Calculated properties

We ran r²SCAN on vacancy-mediated migration of calcium in moly disilicide (I4/mmm) (on Si's site, paired with a vacancy of Si) and found that its Bader charge on Ca in the most stable configuration is 1.11 e, its Ca magnetic moment in the lowest-energy configuration is 0 μ_B, its relaxation volume in the lowest-energy state is 7.5 Å³, its nearest calcium-molybdenum separation in the lowest-energy state is 2.50 Å and its nearest calcium-silicon separation in the lowest-energy state is 2.68 Å.